First-principles data

G₀W₀@r2SCAN, before the exciton run on kyawthuite (BiSbO4) (space group C2/c) finished: calculated G₀W₀ quasiparticle gap (excitonic effects neglected) = 4.64 eV
r2SCAN+rVV10 run on triclinic sodium tungsten sulfide NaWS4 (space group P1, triclinic) finished: density = 4.37 g/cm³, energy of cohesion = 4.41 eV per atom